PET-OMAD-S (machine-learned potential) run on AgInSe₂ [R-3m], +1.5% strain along [1-100], no Poisson relaxation finished: elastic strain energy = 1.559 meV atom⁻¹, longitudinal stress in uniaxial tension (+) or compression (−) = 1.509 GPa
MACE-MPA-0 (machine-learned potential) run on B3 MgTe, +2.4% [110] uniaxial strain finished: elastic strain energy = 1.846 meV atom⁻¹, longitudinal stress in uniaxial tension (+) or compression (−) = 0.704 GPa
PBEsol run on ordered Sn₀.₁₂₅Ge₀.₂₅Si₀.₆₂₅ [P-42m], +2% [001] uniaxial strain finished: elastic strain energy = 2.749 meV atom⁻¹, longitudinal stress in uniaxial tension (+) or compression (−) = 2.049 GPa
AM05 run on L12 Ag₃In, +1% strain along [111], no Poisson relaxation (remark: doubtful: the k-mesh, or the interpolation on it, may be too coarse) finished: elastic strain energy = 0.592 meV atom⁻¹, longitudinal stress in uniaxial tension (+) or compression (−) = 1.201 GPa
SevenNet-0+D3(BJ) (machine-learned potential) run on BaMgB₂O₅ [C2], -0.5% isotropic strain within the (100) plane finished: elastic strain energy = 0.209 meV atom⁻¹, average in-plane stress (tensile positive) = -0.510 GPa
PET-MAD-S 1.6 (machine-learned potential) run on wurtzite GaP [P6₃mc], under biaxial strain of +3% in the (11-20) plane, other dimensions fixed finished: elastic strain energy = 21.15 meV atom⁻¹, average in-plane stress (tensile positive) = 5.243 GPa
PET-OMAD-S (machine-learned potential) run on ordered Sn₀.₅Ge₀.₅Se₀.₅Te₀.₅ [R3m], -3% isotropic strain within the (0001) plane finished: elastic strain energy = 8.346 meV atom⁻¹, average in-plane stress (tensile positive) = -1.751 GPa
mBEEF run on ordered Sc₀.₅Al₀.₅N [I4₁/amd], -4.5% isotropic strain within the (110) plane finished: elastic strain energy = 77.30 meV atom⁻¹, average in-plane stress (tensile positive) = -29.44 GPa
PBEsol run on titanite-type CaGe₂O₅ [C2/c], -2% [010] uniaxial strain finished: elastic strain energy = 3.459 meV atom⁻¹, longitudinal stress in uniaxial tension (+) or compression (−) = -4.830 GPa
EAM (force field) run on gamma′-Ni3Al [Pm-3m], +1.2% biaxial strain in the (110) plane finished: elastic strain energy = 3.630 meV atom⁻¹, average in-plane stress (tensile positive) = 4.369 GPa
PBEsol run on Ca4TeSeF4 [Cmmm], +3% biaxial strain in the (001) plane, other dimensions held finished: elastic strain energy = 13.15 meV atom⁻¹, average in-plane stress (tensile positive) = 3.621 GPa
CHGNet 0.3.0 (machine-learned potential) run on Zn₃SSeTe [Cm], strained +2.25% in shear between [001] and [010] finished: elastic strain energy = 0.744 meV atom⁻¹, shearing stress (τ) = 0.376 GPa
r²SCAN run on B2AsSb [R3m], +1.5% uniaxial strain along [1-100] finished: elastic strain energy = 2.711 meV atom⁻¹, longitudinal stress in uniaxial tension (+) or compression (−) = 3.646 GPa
PBEsol run on ZnSeF [C2], +1.6% isotropic strain within the (001) plane finished: elastic strain energy = 1.757 meV atom⁻¹, average in-plane stress (tensile positive) = 0.824 GPa
BEEF-vdW run on MgGa₂GeN₄ [I-42m], -1.5% strain along [001], no Poisson relaxation finished: elastic strain energy = 1.919 meV atom⁻¹, longitudinal stress in uniaxial tension (+) or compression (−) = -3.245 GPa
vdW-DF3-opt1 run on Sr₂HfO₄ [Pbam], under biaxial strain of +3% in the (001) plane, other dimensions fixed finished: elastic strain energy = 21.34 meV atom⁻¹, average in-plane stress (tensile positive) = 7.402 GPa